ZrFeSb [F-43m], (210) surface by DFT-r2SCAN -> surface formation energy 1.56 J m⁻²
(410)-oriented Y2BaO4 surface [Pnma, no. 62] by r²SCAN+rVV10 -> surface formation energy 1.41 J m⁻²
Ti4GeSi7 [I212121], interstitial H by DFT-r2SCAN -> binding energy for single-H insertion -0.48 eV, effective volume of one added hydrogen atom 2.3 Å³, net spin moment change of the simulation cell after inserting one hydrogen atom 0.00 Bohr magnetons
AlGaBaS4 [P4/nbm, no. 125] by r²SCAN+rVV10 -> net magnetization 0.00 Bohr magnetons per atom
Zn3Y2 [Immm, no. 71] by r²SCAN+rVV10 -> bulk modulus B_0 72 GPa
ZnBa2O3 [C2/c, no. 15], lithium interstitial by the study of a defect (r²SCAN, against HSE06's band edges) -> defect formation energy for a midgap Fermi level, minimized over the allowed atomic chemical potentials 0.97 eV, interstitial formation energy at mid-gap (elemental reference) -0.19 eV
(210)-oriented AlY3N surface [Pm-3m, no. 221] by r²SCAN+rVV10 -> vacuum work function 3.26 eV
Al3TaTi4 [P4/mmm, no. 123] by DFT-r2SCAN -> equilibrium crystal shape (ECS) elongation 1, particle flatness (Wulff model) 1.03, area-averaged γ of the equilibrium crystal shape (ECS) 2.064 J m⁻², formation energy of a 5 nm nanoparticle -0.065 eV/atom, particle sphericity from the Wulff construction 0.94
AuTeO3Cl [P-1, no. 2] by r²SCAN+rVV10 -> V/N 18.1 A^3/atom
(110)-oriented zinc-blende SiC surface, slab: large by the study of adsorption in HSE06+D4 (starting from r²SCAN's structures) -> HSE06-D4 E_ad of O 0.89 eV, HSE06-D4 E_ad of S -1.40 eV, HSE06-D4 adsorption energy of O relative to that of S 2.291 eV
Ag2HgGeTe3S [Cm] by r²SCAN+rVV10 -> formation energy -0.12 eV/atom
(012)-oriented Pd4Sc3Y2Si6 surface [Immm, no. 71] by DFT-r2SCAN -> surface formation energy 1.40 J m⁻²
trigonal GeSb4Te7 [P-3m1] by the study of doping limits (r²SCAN+rVV10, against HSE06's band edges) -> n-type doping limit below the conduction band minimum 0.533 eV, p-type doping limit above the VBM -0.08 eV
(10-11)-oriented TlPdLa surface [P-62m, no. 189] by DFT-r2SCAN -> surface formation energy 1.00 J m⁻²
PdLiTe [F-43m, no. 216] by DFT-r2SCAN -> V/N 19.8 A^3/atom
(010)-oriented InZn3CuS5 surface [Cm, no. 8] by DFT-r2SCAN -> surface formation energy 0.53 J m⁻²
(311)-oriented Rh2CdO4 surface [Fd-3m, no. 227] by DFT-r2SCAN -> surface formation energy 1.71 J m⁻²
Bi8Al15IrAs8 [C2, no. 5] by r²SCAN+rVV10 -> density 5.59 g/cm^3, decomposition energy (negative if stable) 212 meV/atom, cohesive energy E_c 3.58 eV/atom
(211)-oriented Ga2CuTi surface [P4/mmm, no. 123] by DFT-r2SCAN -> vacuum work function 4.25 eV
ordered Mg0.2Hg0.4Cd0.4Se [I-4m2, no. 119], hydrogen interstitial by r²SCAN+rVV10, against HSE06's band edges -> E_f(H_i⁺, E_F = E_VBM) 0.47 eV
PbAu3O6 [C2/m] by DFT-HSE06 -> computed electronic band gap 0.37 eV
Hf4ZrN5 [I4/m] by DFT-r2SCAN -> energy of oxygen adsorption with the regularized-restored SCAN (r²SCAN) functional -1.643 eV
GaY2S [I41/amd, no. 141] by r²SCAN+rVV10 -> formation energy -1.45 eV/atom
ordered ZnTe0.75S0.25 [P-43m, no. 215] by DFT-r2SCAN -> r2SCAN high-frequency relative permittivity 7.32